First-principles data

anhydrite-type sodium perchlorate by DFT (r2SCAN) → mean atoms-in-molecules (AIM) basin volume for Na 8.6 Å³, mean atoms-in-molecules (AIM) basin volume for Cl 5.2 Å³, mean atoms-in-molecules (AIM) basin volume for O 16.3 Å³
Hf3In2Se6 (#12) by r²SCAN+rVV10 → mean atoms-in-molecules (AIM) basin volume for In 28.3 Å³, mean atoms-in-molecules (AIM) basin volume for Hf 13.7 Å³, mean atoms-in-molecules (AIM) basin volume for Se 30.5 Å³
Sn2In3AgS8 (#160) by DFT (r2SCAN) → mean atoms-in-molecules (AIM) basin volume for Ag 23.4 Å³, mean atoms-in-molecules (AIM) basin volume for In 15.9 Å³, mean atoms-in-molecules (AIM) basin volume for Sn 20.4 Å³, mean atoms-in-molecules (AIM) basin volume for S 27.8 Å³
Y2Co2SnGeC (Cm) by DFT (r2SCAN) → mean atoms-in-molecules (AIM) basin volume for Y 15.4 Å³, mean atoms-in-molecules (AIM) basin volume for Co 14.2 Å³, mean atoms-in-molecules (AIM) basin volume for Sn 26.1 Å³, mean atoms-in-molecules (AIM) basin volume for Ge 22.5 Å³, mean atoms-in-molecules (AIM) basin volume for C 13.5 Å³
ordered Ta0.5Nb1.5Ru (#65) by DFT (r2SCAN) → mean atoms-in-molecules (AIM) basin volume for Ta 16.9 Å³, mean atoms-in-molecules (AIM) basin volume for Nb 14.4 Å³, mean atoms-in-molecules (AIM) basin volume for Ru 19.2 Å³
AgBiGe2Se6 (C2/c) by r²SCAN+rVV10 → mean atoms-in-molecules (AIM) basin volume for Ag 20.8 Å³, mean atoms-in-molecules (AIM) basin volume for Bi 24.8 Å³, mean atoms-in-molecules (AIM) basin volume for Ge 16.3 Å³, mean atoms-in-molecules (AIM) basin volume for Se 31.2 Å³
Bi5Sr8Cl (#82) by r²SCAN+rVV10 → mean atoms-in-molecules (AIM) basin volume for Sr 22.5 Å³, mean atoms-in-molecules (AIM) basin volume for Bi 57.9 Å³, mean atoms-in-molecules (AIM) basin volume for Cl 38.7 Å³
Ga3AgPt4Y2 (#115) by DFT (r2SCAN) → mean atoms-in-molecules (AIM) basin volume for Y 15.4 Å³, mean atoms-in-molecules (AIM) basin volume for Pt 23.6 Å³, mean atoms-in-molecules (AIM) basin volume for Ag 18.4 Å³, mean atoms-in-molecules (AIM) basin volume for Ga 14.2 Å³
SnInAgZr (#47) by DFT (r2SCAN) → mean atoms-in-molecules (AIM) basin volume for Zr 16.5 Å³, mean atoms-in-molecules (AIM) basin volume for Ag 20.9 Å³, mean atoms-in-molecules (AIM) basin volume for In 21.9 Å³, mean atoms-in-molecules (AIM) basin volume for Sn 24.7 Å³
Zn6Hf5Sc (#71) by DFT (r2SCAN) → mean atoms-in-molecules (AIM) basin volume for Sc 11.5 Å³, mean atoms-in-molecules (AIM) basin volume for Hf 16.9 Å³, mean atoms-in-molecules (AIM) basin volume for Zn 19.4 Å³
In2PdRhBa (#129) by DFT (r2SCAN) → mean atoms-in-molecules (AIM) basin volume for Ba 26.3 Å³, mean atoms-in-molecules (AIM) basin volume for Rh 26.5 Å³, mean atoms-in-molecules (AIM) basin volume for Pd 23.8 Å³, mean atoms-in-molecules (AIM) basin volume for In 22.2 Å³
ordered Ba0.25Sr0.75ZrSe3 (#6) by r²SCAN+rVV10 → mean atoms-in-molecules (AIM) basin volume for Ba 25.8 Å³, mean atoms-in-molecules (AIM) basin volume for Sr 19.2 Å³, mean atoms-in-molecules (AIM) basin volume for Zr 13.5 Å³, mean atoms-in-molecules (AIM) basin volume for Se 32.1 Å³
K4V2O7 (potassium pyrovanadate) (#12) by DFT (r2SCAN) → mean atoms-in-molecules (AIM) basin volume for K 19.9 Å³, mean atoms-in-molecules (AIM) basin volume for V 7.7 Å³, mean atoms-in-molecules (AIM) basin volume for O 18.7 Å³
Ag4Te3Se2 (#12) by r²SCAN+rVV10 → mean atoms-in-molecules (AIM) basin volume for Ag 21.6 Å³, mean atoms-in-molecules (AIM) basin volume for Te 32.0 Å³, mean atoms-in-molecules (AIM) basin volume for Se 28.5 Å³
NaTeBr4 (#66) by r²SCAN+rVV10 → mean atoms-in-molecules (AIM) basin volume for Na 9.1 Å³, mean atoms-in-molecules (AIM) basin volume for Te 23.4 Å³, mean atoms-in-molecules (AIM) basin volume for Br 38.5 Å³
LaY2Ga (P4/mmm) by DFT (r2SCAN) → mean atoms-in-molecules (AIM) basin volume for La 37.7 Å³, mean atoms-in-molecules (AIM) basin volume for Y 22.7 Å³, mean atoms-in-molecules (AIM) basin volume for Ga 32.7 Å³